Calculated properties

HISS gives tetragonal perovskite lead(II) titanate a calculated bandgap energy of 3.81 eV.

DFT-HSE06 predicts that Pb₅SSe₄ (space group I4/m) has a calculated minimum direct band gap of 0.693 eV.

PET-OMat-S (machine-learned potential) gives AgCuCdSiTe4 (space group I-4) a lowest optical phonon frequency at Γ (imaginary shown as negative) of 32.56 1/cm.

r2SCAN-L gives PdB (space group I4₁/amd) a calculated bandgap energy of 0.00 eV.

DFT-r2SCAN gives Pb₄SSeTe₂ (space group C2) (remark: doubtful) a conduction-band effective mass of 0.19 m_e.

PBE+U gives Cu₃Eu₃Sb₄ (space group I4̄3d) a maximum site-projected spin moment of 6.710 μB.

HSE06+D3 gives C₃₀H₁₂O₄ (space group P1̄) (at 4 GPa) (remark: doubtful) a conduction-band effective mass of 2.16 m_e.

DFT-PBEsol gives In2CO (space group R-3m) (-0.8% biaxial strain in the (0001) plane) a DOS within ~0.2 eV of EF of 0.135 states/eV per atom, an E(ε) − E(0) of 1.701 meV per atom and an avg. in-plane stress (+ = tension) of -2.116 GPa.

DFT-PBEsol gives Au₅Co (space group P4/mmm) (+1.5% biaxial strain in the (001) plane) a lattice constant a of 2.881 Å, a lattice constant c of 11.60 Å, a crystal density of 18.00 g/cm3, a mean NN distance of 2.763 Å, a shortest bond length from Au to its first coordination sphere of 2.645 Å and a distance from gold to the furthest atom in its first coordination sphere of 2.899 Å.

DFT-r2SCAN predicts that Zn₆Fe (space group Fm3̄m) (+2% biaxial strain in the (111) plane) has an average volume per atom of 14.9 Å^3/atom.

DFT-HSE06 gives Sc₂CdCs₄Cl₁₂ (space group R3̄m) a calculated minimum direct band gap of 5.026 eV.

DFT-PBEsol gives Sn₂In₃Ni₄Sb (space group P3m1) (-1.2% biaxial strain in the (0001) plane) a DOS within ~0.2 eV of EF of 0.374 states/eV per atom, an E(ε) − E(0) of 2.522 meV per atom and an avg. in-plane stress (+ = tension) of -1.819 GPa.

DFT-PBEsol gives AlCr₄Mo (space group F4̄3m) (+0.75% uniaxial strain along [110]) an average volume per atom of 12.5 Å^3/atom.

MACE-MPA-0 (machine-learned potential) gives CoIr₂W (space group Cmcm) an average volume per atom of 13.8 Å^3/atom.

LAK predicts that Pb₃GeO (space group Pm3̄m) (on the lattice of Pb3SiO) has a DOS within ~0.2 eV of EF of 0.225 states/eV per atom.

r2SCAN0 predicts that ScLiK₂Br₆ (space group I4/m) has a calculated bandgap energy of 5.61 eV.

MACE-MPA-0 (machine-learned potential) predicts that IrNi5CuPd (space group Immm) (remark: without LO-TO splitting) has a highest-frequency Γ mode without LO–TO splitting of 271 1/cm.

DFT-HSE06 predicts that Pb₂Cd₅Se₇ (space group R3m) has a calculated bandgap energy of 1.52 eV.

MACE-MPA-0 (machine-learned potential) gives In₄Gd (space group P2₁/m) an E_f of -0.29 eV atom⁻¹.

PET-OMat-S (machine-learned potential) predicts that AlFe₂Ge (space group I4/mmm) has an average volume per atom of 11.8 Å^3/atom.

DFT (LDA) gives Sr2Co3O5 (space group Cmmm) (remark: doubtful: it includes the strain energy of another functional's geometry) an E_f of -1.91 eV atom⁻¹.

SevenNet-l3i5 (machine-learned potential) predicts that NbAlMg₂O₆ (space group Fm3̄m) (remark: without LO-TO splitting) has a highest-frequency Γ mode without LO–TO splitting of 955 1/cm.

BEEF-vdW gives TlSe-type GaInSe₂ (space group I4/mcm) (+2.4% uniaxial strain along [110]) an average volume per atom of 28.1 Å^3/atom.

DFT-HSE06 gives TaW₅Nb₄ (space group P4/mmm) a DOS within ~0.2 eV of EF of 0.557 states/eV per atom.

vdW-DF3-opt1 predicts that MoTaSi₂C₄ (space group P3m1) (at 6 GPa) has an average volume per atom of 11.5 Å^3/atom.

DFT-HSE06 predicts that SrIn2O4 (space group Ama2) has a crystal density of 5.091 g/cm3, a mean NN distance of 2.091 Å, a lattice constant a of 9.033 Å, a b-axis lattice constant of 9.369 Å, a lattice constant c of 5.877 Å and an average of the 4 shortest interatomic distances from the In site of 2.050 Å.

SevenNet-l3i5 (machine-learned potential) predicts that Cr2W5 (space group C2/m) (-1.2% biaxial strain in the (010) plane) has an E(ε) − E(0) of 2.292 meV per atom and an avg. in-plane stress (+ = tension) of -2.076 GPa.

DFT (LDA) predicts that C₃I₃Sb₃ (space group R3̄c) (at 3 GPa) has a conduction-band effective mass of 0.42 m_e.

HSE06+D3(BJ) predicts that C₃₄H₄₂N₆NiS₄ (space group P1̄) (at 2 GPa) has a calculated minimum direct band gap of 1.300 eV.

HSEsol predicts that MgPb2SeTe2 (space group Immm) has a calculated bandgap energy of 1.07 eV.

MACE-MPA-0 (machine-learned potential) predicts that CuPb₂O₂ClBr (space group I4mm) has a lowest optical phonon frequency at Γ (imaginary shown as negative) of 36.35 1/cm.

DFT-PBEsol predicts that Ca₇Sb₃O₂ (space group I4/mmm) (on the lattice of Ca7Bi3O2) has a calculated bandgap energy of 0.00 eV.